| Crystal | Space group | System | measured | Method | Remark | Result |
|---|---|---|---|---|---|---|
| MgZn$_{2}$O$_{3}$ | P3m1 | +2.4% (0001) biaxial strain, out-of-plane dimension fixed | - | GGA-PBEsol | - | mean distance to the nearest neighbour 2.007 Å; shortest distance from O to its first shell of neighbours 1.997 Å; longest distance from O to its first shell of neighbours 2.016 Å |
| Ti2SiGe | Pmmm | - | - | rev-vdW-DF2 | - | formation energy -0.5 eV per atom |
| V2AlO5 | Cmcm | - | - | PBE+U | - | lattice constant a 3.780 Å; lattice constant b 9.737 Å; lattice constant c 9.595 Å |
| half-Heusler yttrium palladium bismuthide | - | - | - | PET-MAD-S 1.6 (machine-learned potential) | - | longitudinal speed of sound in a polycrystal 3.859 km/s; transverse speed of sound in a polycrystal 2.028 km/s; elastic Debye temperature 231.3 K |
| PbGe | I-4m2 | - | - | GGA-PBEsol | - | density 9.316 g/cm³; mean distance to the nearest neighbour 2.917 Å; lattice constant a 5.615 Å; lattice constant c 3.164 Å; mean distance from the Pb site to its 6 nearest neighbours 2.999 Å |
| YSc$_{2}$In$_{3}$N$_{6}$ | C2 | - | - | GGA-PBEsol | - | mean distance from the In site to its 6 nearest neighbours 2.334 Å |
| Li$_{2}$InSn | Fm$\bar{3}$m | under an applied pressure of 4 GPa | - | DFT-LDA | doubtful | mean Fermi velocity 11.68 10⁵ m/s |
| Hf$_{3}$W$_{3}$Al$_{2}$C$_{4}$ | P3m1 | - | - | GGA-PBEsol | - | volume 13 Å³ per atom |
| NiSnS2 | P-3m1 | - | - | GGA-PBEsol | - | density 5.827 g/cm³; mean distance to the nearest neighbour 2.477 Å; lattice constant a 3.509 Å; lattice constant c 6.456 Å; mean distance from the Sn site to its 8 nearest neighbours 2.970 Å |
| MgSiS$_{3}$ | - | two-dimensional (2D) nanosheet | - | GGA-PBE | - | computed band gap 0.0 eV |
| Ti$_{3}$Si$_{3}$N$_{8}$ | P$\bar{6}$ | - | - | HSEsol | - | computed band gap 3.0 eV |
| Ir$_{3}$PdFe$_{3}$ | R3 | - | - | GGA-PBEsol | - | density 15.40 g/cm³; mean distance to the nearest neighbour 2.576 Å; lattice constant a 6.998 Å; lattice constant c 6.485 Å; mean distance from the Ir site to its 12 nearest neighbours 2.648 Å |
| PbSi$_{7}$C$_{8}$ | R3m | under biaxial strain of +1% in the (0001) plane | - | GGA-PBEsol | - | energy relative to the unstrained cell 3.300 meV/atom; mean in-plane stress, positive in tension 4.922 GPa |
| ScGaAl$_{2}$N$_{4}$ | Pm | - | - | GGA-PBEsol | - | shortest distance from Sc to its first shell of neighbours 2.022 Å; longest distance from Sc to its first shell of neighbours 2.125 Å |
| Ni$_{3}$In$_{2}$Bi$_{2}$ | C2/m | - | - | GGA-PBEsol | - | shortest distance from Ni to its first shell of neighbours 2.586 Å; longest distance from Ni to its first shell of neighbours 2.826 Å |
| Rb2FBr | P4/mbm | +1% uniaxial strain along [100], other dimensions held | - | GGA-PBE | doubtful | hole mass (harmonic mean over directions) 1.130 m_e |
| WMoS4 | C2/m | - | - | GFN1-xTB (tight binding) | - | hole mass (harmonic mean over directions) 0.804 m_e |
| Tl2SiF6 | Fm-3m | - | - | SevenNet-0 (machine-learned potential) | - | formation energy -2.6 eV per atom |
| alpha-cristobalite silica | - | under biaxial strain of +1% in the (110) plane | unstrained SiO2 (cristobalite, P41212): density = 2.26 g/cm³ (X-ray density, phase in fly ash sintered at 1200 C, X-ray diffraction); unstrained SiO2 (α cristobalite, P41212): a = 4.97, c = 6.92 Å | DFT-LDA | - | lattice constant a 4.960 Å; lattice constant c 6.911 Å; density 2.347 g/cm³; mean distance to the nearest neighbour 1.609 Å; shortest distance from O to its first shell of neighbours 1.609 Å; longest distance from O to its first shell of neighbours 1.610 Å |
| Na6Cr6NiO14 | R-3 | - | - | PBE+U | - | volume 11 Å³ per atom |
| MnFe$_{3}$Pd$_{2}$Co$_{2}$ | P4mm | - | - | PET-OMat-S (machine-learned potential) | - | shear modulus (Hill average) 67.95 GPa; Young's modulus (Hill average) 179.0 GPa; elastic constant C11 234.7 GPa; elastic constant C12 96.53 GPa; elastic constant C13 147.3 GPa; elastic constant C33 223.1 GPa |
| In$_{6}$Se$_{5}$S | - | two-dimensional (2D) nanosheet | - | HSE06@PBE | doubtful | ionization energy 6.5 eV |
| Hf$_{2}$ZrVN$_{4}$ | Pmm2 | keeping the Hf$_{2}$ZrTiN$_{4}$ lattice | - | GGA-PBEsol | - | density of states within about 0.2 eV of the Fermi level 0.460 states/eV per atom |
| Ga$_{2}$AlN$_{3}$ | Cc | - | - | GGA-PBEsol | - | energy relative to the Imm2 order -0.183 meV/atom |